compound  space group  system  measured  method  result
AlIn<sub>3</sub>P<sub>4</sub>  I-42m, No. 121  on the lattice of In3AlAs4  -  HSE06  lowest optical phonon at the zone centre (negative if imaginary) 83.65 cm⁻¹
bismuthinite (bismuth sulphide)  Pnma, No. 62  -2.4% uniaxial strain along [001], other dimensions held  -  PET-OMat-S+D3(BJ) (machine-learned potential)  lowest optical phonon at the zone centre (negative if imaginary) 36.34 cm⁻¹
CdMgS<sub>2</sub>  I-42d, No. 122  -  -  PBEsol  lowest optical phonon at the zone centre (negative if imaginary) 63.35 cm⁻¹; mean lattice thermal conductivity at 300 K 8.133 W/(m K); lattice thermal conductivity across the c axis at 300 K 7.749 W/(m K); lattice thermal conductivity along the c axis at 300 K 8.902 W/(m K); mean lattice thermal conductivity at 300 K with a single isotope of each element 8.310 W/(m K)
ZrSi<sub>4</sub>C<sub>5</sub>  I-4, No. 82  -  -  PET-OMAD-S (machine-learned potential)  lowest optical phonon at the zone centre (negative if imaginary) 217.1 cm⁻¹
CaCuAs  P63/mmc  -  -  r2SCAN  lowest optical phonon at the zone centre (negative if imaginary) 82.33 cm⁻¹
tungsten diarsenide  C2/m, No. 12  -1.2% biaxial strain in the (010) plane  -  PET-OMat-S (machine-learned potential)  lowest optical phonon at the zone centre (negative if imaginary) 124.5 cm⁻¹
α-lithium boronitride  -  at 5 GPa  -  PBEsol  lowest optical phonon at the zone centre (negative if imaginary) 115.5 cm⁻¹
lead(II) metavanadate  C2/m, No. 12  -  -  HSE06  lowest optical phonon at the zone centre (negative if imaginary) 58.68 cm⁻¹
Mo<sub>2</sub>Ti<sub>2</sub>N<sub>3</sub>  I4/mmm, No. 139  -  -  HSE06  lowest optical phonon at the zone centre (negative if imaginary) 94.21 cm⁻¹
Si<sub>5</sub>C  P3m1, No. 156  -  -  PET-OMAD-S (machine-learned potential)  lowest optical phonon at the zone centre (negative if imaginary) 93.88 cm⁻¹
NiCo<sub>2</sub>Si<sub>3</sub>P<sub>6</sub>  C2, No. 5  +2.4% biaxial strain in the (010) plane  -  r2SCAN  lowest optical phonon at the zone centre (negative if imaginary) 67.16 cm⁻¹
CdPd<sub>7</sub>  Fm-3m, No. 225  -  -  PET-MAD-S 1.6 (machine-learned potential)  lowest optical phonon at the zone centre (negative if imaginary) 97.26 cm⁻¹
h-boron nitride  P6<sub>3</sub>/mmc, No. 194  +0.5% uniaxial strain along [11-20]  unstrained BN (h-BN, P63/mmc): thermal conductivity 602 W/(m K) (in the basal plane, 298 K, trilayer, uncertainty 247); unstrained BN (hexagonal (α-BN), P63/mmc): thermal conductivity 2.9 W/(m K) (along c); unstrained BN (hexagonal, P63/mmc): thermal conductivity 25.1 W/(m K) (ceramic)  rev-vdW-DF2  lowest optical phonon at the zone centre (negative if imaginary) 48.81 cm⁻¹; mean lattice thermal conductivity at 300 K 247.7 W/(m K); lattice thermal conductivity across the c axis at 300 K 368.3 W/(m K); lattice thermal conductivity along the c axis at 300 K 6.416 W/(m K); mean lattice thermal conductivity at 300 K with a single isotope of each element 297.6 W/(m K)
In<sub>2</sub>AuPd  P-3m1, No. 164  +3% biaxial strain in the (0001) plane  -  PET-OMat-S (machine-learned potential)  lowest optical phonon at the zone centre (negative if imaginary) 67.51 cm⁻¹
RuW<sub>3</sub>N<sub>4</sub>  P-3m1, No. 164  -  -  PET-MAD-S 1.6 (machine-learned potential)  lowest optical phonon at the zone centre (negative if imaginary) 43.37 cm⁻¹
CuMoHf<sub>2</sub>  P4/mmm, No. 123  -  -  PBEsol  lowest optical phonon at the zone centre (negative if imaginary) 84.67 cm⁻¹; resistivity from phonons at 300 K (in the basal plane) 23.79 μΩ cm; resistivity from phonons at 300 K (along c) 24.47 μΩ cm; electron-phonon coupling constant λ 0.559; electrons' mean free path at 300 K 4.273 nm
TaMo4  I4/m  +3.6% biaxial strain in the (001) plane  -  HSEsol  lowest optical phonon at the zone centre (negative if imaginary) 146.5 cm⁻¹
NbCoRuSi2  I-4m2  -  -  PET-OMat-S (machine-learned potential)  lowest optical phonon at the zone centre (negative if imaginary) 93.54 cm⁻¹
W<sub>2</sub>TiZrSi<sub>2</sub>  P4mm, No. 99  -  -  PBEsol  lowest optical phonon at the zone centre (negative if imaginary) 128.0 cm⁻¹
stannite CdCu<sub>2</sub>SiTe<sub>4</sub>  -  +3% biaxial strain in the (110) plane  -  LDA  lowest optical phonon at the zone centre (negative if imaginary) 47.85 cm⁻¹
AlIn<sub>3</sub>P<sub>2</sub>Sb<sub>2</sub>  P3m1, No. 156  -  -  r2SCAN  lowest optical phonon at the zone centre (negative if imaginary) 27.77 cm⁻¹
PNO  Cc, No. 9  -  -  rev-vdW-DF2  lowest optical phonon at the zone centre (negative if imaginary) 213.3 cm⁻¹
Zn2InAl2  I4/mmm  -  -  PET-MAD-S 1.6 (machine-learned potential)  lowest optical phonon at the zone centre (negative if imaginary) 49.95 cm⁻¹
CuRh<sub>2</sub>Si  Fm-3m, No. 225  -  -  PBEsol  lowest optical phonon at the zone centre (negative if imaginary) 195.3 cm⁻¹